First-principles data

trigonal Al2S4Zn [P3m1]; r2SCAN; electronic permittivity by r2SCAN 5.60
cubic AlF6Tl3 [Fm-3m]; r2SCAN; electronic permittivity by r2SCAN 3.10